DFT results

Compound & Case & Theory & Remark & Isotropic component of the ¹⁷O hyperfine tensor [MHz] & ¹⁷O hyperfine principal value (smallest in magnitude) [MHz] & ¹⁷O HFC tensor principal value of intermediate magnitude [MHz] & Largest-magnitude ¹⁷O A-tensor principal component [MHz] \\
\hline
amorphous InGaZnO4 (cooled at 3 K/ps) & O atom (neighbours Ga at 1.89 Å (which has 4 O), Ga at 1.94 Å (4 O), Zn at 2.05 Å (4 O), Zn at 2.12 Å (4 O); 1.91 Å from the defect) at an O vacancy (charge +1; the missing O was bonded to 1 In, 1 Ga and 1 Zn; nearest metals Ga at 1.6 Å, Zn at 1.8 Å, In at 2.0 Å, Zn at 3.4 Å and In at 3.4 Å) & HSE06 on r²SCAN geometries & not checked against measurements; a learned potential made the glass; this form is never the stable one in HSE06 & -114 & -102 & -103 & -137 \\
amorphous In-Ga-Zn-O (In:Ga:Zn = 5:1:6) & O atom (neighbours Zn at 1.91 Å (which has 4 O), Zn at 1.97 Å (4 O), Zn at 2.01 Å (5 O), In at 2.30 Å (6 O); 2.37 Å from the defect) with the most spin in its sphere at interstitial H (charge 0; as H on metal; nearest metals Zn at 1.6 Å, Zn at 1.8 Å, Zn at 2.4 Å, Zn at 3.2 Å and Zn at 3.3 Å) & r2SCAN & a learned potential made the glass; the structure isn't a minimum in HSE06; this form is never the stable one in HSE06 & -37.0 & 2.0 & 2.0 & -115 \\
amorphous InZnO_x (In/Zn = 1/1) & O atom (neighbours Zn at 1.97 Å (which has 4 O), In at 2.15 Å (5 O), In at 2.22 Å (6 O), In at 2.28 Å (5 O); 5.39 Å from the defect) at an O vacancy holding one H (charge 0; as H on metal; the missing O was bonded to 2 In and 2 Zn; nearest metals In at 2.0 Å, Zn at 2.1 Å, In at 2.2 Å, Zn at 2.3 Å and Zn at 3.0 Å) & LAK on r²SCAN geometries & not checked against measurements; a learned potential made the glass; it may ionize in a larger cell; this form is never the stable one in HSE06 & -50.6 & -39.1 & -39.2 & -73.4 \\
amorphous In-Ga-Zn oxide (In:Ga:Zn = 1:2:1) & O atom (neighbours Ga at 1.91 Å (which has 4 O), Ga at 1.94 Å (4 O), In at 2.27 Å (6 O), In at 2.32 Å (5 O); 3.5 Å from the defect) at an O vacancy (charge +1; the missing O was bonded to 1 In, 1 Ga and 1 Zn; nearest metals Ga at 1.9 Å, Zn at 2.0 Å, In at 2.6 Å, In at 3.1 Å and Ga at 3.4 Å) & LAK on r²SCAN geometries & not checked against measurements; a learned potential made the glass; this form is never the stable one in HSE06 & -80.0 & -70.0 & -70.0 & -99.0 \\
amorphous In-Ga-Zn-O (In:Ga:Zn = 1:1:2) & O atom (neighbours Ga at 1.89 Å (which has 4 O), Zn at 1.97 Å (3 O), Zn at 2.13 Å (4 O), In at 2.60 Å (6 O); 3.42 Å from the defect) at an O vacancy (charge +1; the missing O was bonded to 1 In, 1 Ga and 2 Zn; nearest metals Zn at 1.9 Å, Zn at 1.9 Å, In at 2.2 Å, Ga at 2.9 Å and Ga at 3.6 Å) & LAK on r²SCAN geometries & not checked against measurements; a learned potential made the glass; it may ionize in a larger cell; this form is never the stable one in HSE06 & -30.7 & -22.6 & -22.9 & -46.4 \\
amorphous InGaO_x (In/Ga = 1/5) & O atom (neighbours Ga at 1.91 Å (which has 4 O), Ga at 1.92 Å (4 O), In at 2.12 Å (5 O); 1.93 Å from the defect) at an O vacancy (charge +1; the missing O was bonded to 1 In and 2 Ga; nearest metals Ga at 1.6 Å, Ga at 1.7 Å, In at 2.6 Å, Ga at 3.3 Å and In at 3.7 Å) & r2SCAN & not checked against measurements; a learned potential made the glass; this form is never the stable one in HSE06 & -81.0 & -71.7 & -71.9 & -99.3 \\
amorphous GaZnO_x (Ga/Zn = 1/5) & O atom (neighbours Zn at 1.95 Å (which has 4 O), Zn at 1.97 Å (4 O), Zn at 1.99 Å (3 O), Zn at 2.04 Å (4 O); 3.16 Å from the defect) at an O vacancy (charge +1; the missing O was bonded to 1 Ga and 2 Zn; nearest metals Zn at 1.7 Å, Zn at 1.8 Å, Ga at 2.5 Å, Zn at 2.7 Å and Zn at 2.8 Å) & HSE06 on r²SCAN geometries & not checked against measurements; a learned potential made the glass; this form is never the stable one in HSE06 & -34.1 & -23.9 & -24.3 & -54.2 \\
amorphous Ga-Zn oxide (Ga:Zn = 1:1) & O atom (neighbours Zn at 1.88 Å (which has 4 O), Zn at 1.88 Å (3 O), Zn at 1.88 Å (4 O); 3.33 Å from the defect) at an O vacancy (charge +1; the missing O was bonded to 1 Ga and 3 Zn; nearest metals Zn at 1.6 Å, Zn at 1.7 Å, Zn at 2.4 Å, Ga at 3.1 Å and Ga at 3.3 Å) & r2SCAN & not checked against measurements; a learned potential made the glass; this form is never the stable one in HSE06 & -43.5 & -34.1 & -34.5 & -62.1 \\
amorphous In-Ga-Zn-O (In:Ga:Zn = 10:1:1) & O atom (neighbours Ga at 1.86 Å (which has 4 O), In at 2.08 Å (3 O), In at 2.10 Å (4 O); 3.23 Å from the defect) at an O vacancy holding one H (charge 0; as H on metal; the missing O was bonded to 3 In; nearest metals In at 2.1 Å, In at 2.1 Å, In at 3.1 Å, In at 3.7 Å and Ga at 3.7 Å) & HSE06 on r²SCAN geometries & not checked against measurements; a learned potential made the glass; it may ionize in a larger cell; this form is never the stable one in HSE06 & -84.1 & -76.7 & -77.1 & -98.7 \\
amorphous In-Ga-Zn-O (In:Ga:Zn = 1:3:2) & O atom (neighbours Zn at 1.86 Å (which has 2 O), Ga at 1.87 Å (5 O), Zn at 1.97 Å (4 O); 1.79 Å from the defect) at an O vacancy holding one H (charge 0; as H on metal; the missing O was bonded to 2 Ga and 1 Zn; nearest metals Zn at 1.4 Å, Ga at 1.9 Å, Ga at 2.3 Å, Zn at 3.1 Å and Zn at 3.7 Å) & r2SCAN & not checked against measurements; a learned potential made the glass; this form is never the stable one in HSE06 & -34.7 & -20.7 & -21.3 & -62.2 \\
amorphous GaZnO_x (Ga/Zn = 2/1) & O atom (neighbours Ga at 1.96 Å (which has 4 O), Ga at 2.00 Å (3 O), Ga at 2.11 Å (4 O), Ga at 2.14 Å (5 O); 3.16 Å from the defect) at an O vacancy holding one H (charge 0; as H on metal; the missing O was bonded to 2 Ga and 2 Zn; nearest metals Zn at 1.7 Å, Ga at 2.1 Å, Zn at 2.4 Å, Ga at 2.5 Å and Ga at 3.5 Å) & HSE06 on r²SCAN geometries & not checked against measurements; a learned potential made the glass; this form is never the stable one in HSE06 & -159 & -141 & -142 & -193 \\
amorphous In-Ga-Zn oxide (In:Ga:Zn = 1:3:6) & O atom (neighbours Zn at 2.07 Å (which has 4 O), In at 2.10 Å (5 O), Zn at 2.11 Å (5 O), In at 2.12 Å (4 O); 2.76 Å from the defect) at an O vacancy (charge +1; the missing O was bonded to 3 In and 1 Zn; nearest metals In at 2.3 Å, Zn at 2.5 Å, In at 2.5 Å, In at 2.6 Å and In at 3.0 Å) & LAK on r²SCAN geometries & not checked against measurements; a learned potential made the glass; it may ionize in a larger cell; this form is never the stable one in HSE06 & -81.0 & -69.0 & -69.0 & -105 \\
amorphous Ga-Zn oxide (Ga:Zn = 5:1) & O atom (neighbours Ga at 1.84 Å (which has 4 O), Ga at 1.86 Å (3 O), Zn at 1.94 Å (4 O); 3.36 Å from the defect) at an O vacancy holding one H (charge 0; as H on metal; the missing O was bonded to 3 Ga; nearest metals Ga at 1.7 Å, Ga at 2.2 Å, Ga at 2.3 Å, Zn at 3.2 Å and Ga at 3.5 Å) & r2SCAN & not checked against measurements; a learned potential made the glass; this form is never the stable one in HSE06 & -73.2 & -62.9 & -63.1 & -93.5 \\
amorphous Ga2O3 & O atom (neighbours Ga at 1.83 Å (which has 4 O), Ga at 1.84 Å (3 O), Ga at 1.92 Å (5 O); 2.9 Å from the defect) at an O vacancy (charge +1; the missing O was bonded to 3 Ga; nearest metals Ga at 1.7 Å, Ga at 2.1 Å, Ga at 2.4 Å, Ga at 3.2 Å and Ga at 3.4 Å) & HSE06 on r²SCAN geometries & not checked against measurements; a learned potential made the glass; this form is never the stable one in HSE06 & -88.0 & -79.0 & -80.0 & -105 \\
amorphous In-Ga-Zn-O (In:Ga:Zn = 3:2:1) & O atom (neighbours Ga at 1.87 Å (which has 3 O), Zn at 1.91 Å (4 O), Zn at 1.98 Å (4 O), In at 2.44 Å (6 O); 3.86 Å from the defect) at an O vacancy (charge +1; the missing O was bonded to 1 In and 2 Ga; nearest metals In at 2.1 Å, Ga at 2.2 Å, Ga at 2.4 Å, Ga at 3.2 Å and In at 3.8 Å) & LAK on r²SCAN geometries & not checked against measurements; a learned potential made the glass; this form is never the stable one in HSE06 & -40.7 & -31.5 & -31.9 & -58.7 \\
amorphous In-Ga-Zn-O (In:Ga:Zn = 2:3:1) & O atom (neighbours Ga at 1.82 Å (which has 3 O), In at 2.10 Å (6 O), In at 2.28 Å (5 O); 3.13 Å from the defect) at an O vacancy (charge +1; the missing O was bonded to 2 In and 1 Ga; nearest metals Ga at 1.6 Å, In at 2.5 Å, In at 2.6 Å, Zn at 2.9 Å and Ga at 2.9 Å) & r2SCAN & not checked against measurements; a learned potential made the glass; this form is never the stable one in HSE06 & -58.3 & -44.8 & -45.2 & -84.9 \\